Simulation summary

Crystal, Space group, Method, Remark, Result
rhombohedral TiInAlZnO6, #146, DFT (PBEsol), -, elastic stiffness constant C33 271.8 GPa; elastic stiffness constant C44 57.78 GPa; maximum zone-centre vibrational frequency of the computational cell 681.1 cm⁻¹; mixing energy relative to ZnIn2TiO6 and ZnAl2TiO6 in the R3 structure 25.73 meV atom⁻¹; Poisson's ratio (Voigt–Reuss–Hill average) 0.336; longitudinal sound velocity v_l (polycrystalline) 6.865 km s⁻¹
ZrTiN2, Pmma, SevenNet-0 (machine-learned potential), -, formation energy -1.63 eV per atom
tetragonal Hg5S2Te3, #119, DFT (PBEsol), -, Hill shear modulus 13.54 GPa; aggregate Young's modulus Y (VRH) 37.11 GPa; elastic stiffness constant C11 74.18 GPa; elastic stiffness constant C12 30.57 GPa; elastic stiffness constant C13 42.25 GPa; elastic stiffness constant C33 54.31 GPa
cubic Al3BN4, #215, DFT (LDA), -, static dielectric constant ε_0 9.5
triclinic TiZrHfTeS5, #1, HSE06+D3(BJ), doubtful, electron effective mass m* 0.52 m_0
rhombohedral Mg3Hg4Se2Te5, #160, DFT (r2SCAN), -, lowest optical-branch frequency at the BZ center (negative for an imaginary mode) 13.74 cm⁻¹
orthorhombic Cr3Ti, #71, OFR2, -, electronic density of states near the Fermi level (within about 0.2 eV) 0.835 states/eV per atom; average Fermi velocity 3.408 10⁵ m/s
AsPO4, Cmcm, DFT (PBEsol), doubtful, hole eff. mass (directional harmonic avg.) 0.723 m_0